1. cubic yttrium sesquioxide, Ca substitutional on Y, charge 0, spin 1/2, on the Y site with 6 O at a mean 2.28 Å, about C1 symmetry, nucleus: Y with 6 O at 2.22 to 2.31 Å, 2.3 Å from the atom with the most spin: DD-PBE0 on HSE06 geometries (remark: a lower, rearranged state exists) net unpaired spin inside the atomic Voronoi polyhedron -0.011 electrons